Simulation summary

## Ta2NbWC2 in P3m1, (11-20) surface, 7.7 Å film
vdW-DF3-opt2 results
remark: doubtful: it includes the strain energy of another functional's geometry
surface energy: 3.69 J/m2

## (100) BaMgAu surface in P4/nmm, No. 129, film thickness 13.4 Å
HSEsol results
remark: doubtful: it includes the strain energy of another functional's geometry
surface energy: 0.67 J/m2

## K2CdSnS4 in C2, (100) surface, 14.2 Å film
mBEEF results
remark: doubtful: it includes the strain energy of another functional's geometry
surface energy: 0.26 J/m2

## (010) Ta3Al surface in Cmcm, No. 63, film thickness 9.5 Å
r²SCAN+rVV10+SOC results
remark: doubtful: it includes the strain energy of another functional's geometry
surface energy: 3.01 J/m2

## (100) BeCu2Br4 surface in I-42m, No. 121, film thickness 14.0 Å
HSE06 results
surface energy: 0.09 J/m2

## (110) chalcopyrite CuGaSe2 surface in I-42d, No. 122, film thickness 7.9 Å
PET-MAD-S 1.6 (machine-learned potential) results
surface energy: 0.43 J/m2

## (10-11) V7Fe6 surface in R-3m, No. 166, film thickness 11.9 Å
r²SCAN results
remark: doubtful
surface energy: 2.74 J/m2

## (100) ordered Mg0.2Cd0.2Zn0.6Te surface in Imm2, No. 44, film thickness 6.6 Å
HSE06 results
surface energy: 0.30 J/m2

## (110) CaPb surface in P4/mmm, No. 123, film thickness 12.6 Å
r²SCAN results
surface energy: 0.53 J/m2

## (110) L21 NbCo2Al surface, film thickness 6.3 Å
PBEsol results
surface energy: 2.31 J/m2

## (10-11) TiPt2Al4 surface in R-3m, No. 166, film thickness 10.9 Å
PET-OMat-S (machine-learned potential) results
surface energy: 1.68 J/m2

## (110) TiAu2Al surface in Fm-3m, No. 225, film thickness 9.0 Å
HSE06 results
remark: doubtful: it includes the strain energy of another functional's geometry
surface energy: 1.43 J/m2